{"compound": "LaPtIn", "space_group": "P-62m", "method": "PBEsol + spin-orbit coupling", "superconducting temperature at other mu star (0.10) [K]": 0.69, "superconducting temperature at other mu star (0.16) [K]": 0.13}
{"compound": "Sc4C2SbSe", "space_group": "P-6m2", "method": "PBEsol + spin-orbit coupling", "superconducting temperature at other mu star (0.10) [K]": 0.17, "superconducting temperature at other mu star (0.16) [K]": 0.00}
{"compound": "Y3Ni6Ga2", "space_group": "Im-3m", "method": "DFT (r2SCAN)", "superconducting temperature at other mu star (0.10) [K]": 0.72, "superconducting temperature at other mu star (0.16) [K]": 0.00}
{"compound": "Rh6SnSb", "space_group": "Fm-3m", "method": "DFT (r2SCAN)", "superconducting temperature at other mu star (0.10) [K]": 1.5, "superconducting temperature at other mu star (0.16) [K]": 0.35}
{"compound": "YPdAl", "space_group": "Pnma", "method": "DFT (r2SCAN)", "superconducting temperature at other mu star (0.10) [K]": 0.35, "superconducting temperature at other mu star (0.16) [K]": 0.00}
{"compound": "Sc4SeS3", "space_group": "P63/mmc", "method": "DFT (r2SCAN)", "superconducting temperature at other mu star (0.10) [K]": 0.55, "superconducting temperature at other mu star (0.16) [K]": 0.00}
{"compound": "YNi2Cu3", "space_group": "P6/mmm", "method": "DFT (r2SCAN)", "superconducting temperature at other mu star (0.10) [K]": 0.00, "superconducting temperature at other mu star (0.16) [K]": 0.00}
{"compound": "TiCr2", "space_group": "Fd-3m", "method": "DFT (r2SCAN)", "superconducting temperature at other mu star (0.10) [K]": 0.00, "superconducting temperature at other mu star (0.16) [K]": 0.00}
{"compound": "Zr4Sb2AsP", "space_group": "P-3m1", "method": "PBEsol + spin-orbit coupling", "superconducting temperature at other mu star (0.10) [K]": 0.00, "superconducting temperature at other mu star (0.16) [K]": 0.00}
{"compound": "YTiPt6", "space_group": "P4/mmm", "method": "PBEsol + spin-orbit coupling", "superconducting temperature at other mu star (0.10) [K]": 0.00, "superconducting temperature at other mu star (0.16) [K]": 0.00}
{"compound": "Ca2Cu", "space_group": "Pnma", "method": "DFT (r2SCAN)", "superconducting temperature at other mu star (0.10) [K]": 0.00, "superconducting temperature at other mu star (0.16) [K]": 0.00}
{"compound": "Hf2Si", "space_group": "I4/mcm", "method": "PBEsol + spin-orbit coupling", "superconducting temperature at other mu star (0.10) [K]": 0.00, "superconducting temperature at other mu star (0.16) [K]": 0.00}